Simulation summary

CuTa2O6 (space group Immm), W substituting for Ta, 1 in 8; r2SCAN+D3(BJ)-ATM; total spin magnetic moment of the cell: 3 μB; maximum spin magnetic moment on a single atom: 0.554 μB
Ca2BiSbO6 (space group No. 148), W on the Sb site (WSb), 1-in-4 replacement; optB88-vdW; total spin magnetic moment of the cell: 0.998 μB; maximum spin magnetic moment on a single atom: 0.591 μB
RuFeCoGa (space group No. 216), Pd on the Co site (PdCo), 1-in-8 replacement; DFT-r2SCAN (remark: doubtful: two programs disagree under PBEsol); total spin magnetic moment of the cell: 37.25 μB
manganese monoselenide (space group No. 119), neutral Se-site vacancy (VSe), periodic cell with 32 atoms; DFT-r2SCAN; total spin magnetic moment of the cell: 0.000 μB; maximum spin magnetic moment on a single atom: 4.505 μB
barium zirconium oxide (space group No. 140), Bi on the Zr site (BiZr), 1-in-8 replacement; r2SCAN+rVV10 (remark: doubtful: the moment doesn't fit the electron count, so bands are partly filled on this k-mesh); total spin magnetic moment of the cell: 0.778 μB; maximum spin magnetic moment on a single atom: 0.140 μB
Na2Al2SSe3 (space group No. 5), Sb on the S site (SbS), 1-in-6 replacement; PBEsol+SOC; total spin magnetic moment of the cell: 0.952 μB; maximum spin magnetic moment on a single atom: 0.271 μB; maximum absolute local orbital moment: 0.029 μB
Ta2Nb4As3P3 (space group C2), neutral As-on-Nb antisite (site 3 of 3), 36-atom cell; DFT-PBEsol (remark: doubtful); total spin magnetic moment of the cell: 0.274 μB; maximum spin magnetic moment on a single atom: 0.039 μB
Ti2Si3C5 (space group I-4m2), B substituting for C (next to 2 Si and 2 Ti), 1 in 25; DFT-r2SCAN; total spin magnetic moment of the cell: 1 μB; maximum spin magnetic moment on a single atom: 0.296 μB
CsVS2O8 (space group No. 147), neutral S self-interstitial (S(i)), periodic cell with 36 atoms; DFT-r2SCAN; total spin magnetic moment of the cell: 6 μB; maximum spin magnetic moment on a single atom: 1.659 μB
Na2Li2SrP2 (space group No. 166), Ni on the Li site (NiLi), 1-in-14 replacement; DFT-r2SCAN; total spin magnetic moment of the cell: 1 μB; maximum spin magnetic moment on a single atom: 0.718 μB
calcium pyroniobate (space group No. 227), Na on the Ca site (NaCa), 1-in-8 replacement; DFT-PBEsol; total spin magnetic moment of the cell: 1 μB; maximum spin magnetic moment on a single atom: 0.332 μB
ZrTa2MoS8 (space group No. 25), neutral Ta-site vacancy (VTa) (site 2 of 2), periodic cell with 24 atoms; DFT-HSE06 (remark: doubtful: the cells may be in different spin or electronic states, so their differences needn't come from the stated change); total spin magnetic moment of the cell: 0.979 μB; maximum spin magnetic moment on a single atom: 0.726 μB